Computed values

compound & space group & method & calculated band gap [eV] \\
\hline
rhombohedral La2ScAlO6 & No. 148 & DFT-PBE & 4.42 \\